## bare W(110) slab, MoOCl4 adsorbed on a full inhibitor layer of 3-hexyne (bound by hexyne → C6H9* + ½ H2; 3.4 per nm²), less one molecule per cell,, 1.48 nm² supercell
r2SCAN+rVV10 results
shortest distance from the molecule's Cl to the surface's W: 2.57 Å
height of the precursor's Mo above the undisturbed layer's top heavy atom: -0.1 Å
net Bader charge of the adsorbed molecule: -1.09 e